r2SCAN with spin–orbit coupling predicts that electrons in the conduction band of simmonsite Na2LiAlF6 has a 600 K Seebeck coefficient when doped to 1e+18 carriers per cubic centimeter of -516 μV/K, a 600 K Seebeck coefficient when doped to 1e+19 carriers per cubic centimeter of -319 μV/K and a 600 K Seebeck coefficient when doped to 1e+20 carriers per cubic centimeter of -140 μV/K. r2SCAN with spin–orbit coupling predicts that electrons in smithsonite (ZnCO3) [R-3c] has a 600 K Seebeck coefficient when doped to 1e+18 carriers per cubic centimeter of -601 μV/K, a 600 K Seebeck coefficient when doped to 1e+19 carriers per cubic centimeter of -404 μV/K, a 600 K Seebeck coefficient when doped to 1e+20 carriers per cubic centimeter of -213 μV/K and a 600 K Seebeck coefficient when doped to 1e+21 carriers per cubic centimeter of -72 μV/K. HSE06 with spin–orbit coupling gives hole carriers in β-BIBO a 600 K Seebeck coefficient when doped to 1e+18 carriers per cubic centimeter of 674 μV/K, a 600 K Seebeck coefficient when doped to 1e+19 carriers per cubic centimeter of 476 μV/K, a 600 K Seebeck coefficient when doped to 1e+20 carriers per cubic centimeter of 278 μV/K and a 600 K Seebeck coefficient when doped to 1e+21 carriers per cubic centimeter of 91 μV/K. HSE06 with spin–orbit coupling predicts that hole carriers in Mg2AlTaN4 [Pmn21, #31] has a 600 K Seebeck coefficient when doped to 1e+18 carriers per cubic centimeter of 756 μV/K, a 600 K Seebeck coefficient when doped to 1e+19 carriers per cubic centimeter of 558 μV/K, a 600 K Seebeck coefficient when doped to 1e+20 carriers per cubic centimeter of 363 μV/K and a 600 K Seebeck coefficient when doped to 1e+21 carriers per cubic centimeter of 187 μV/K.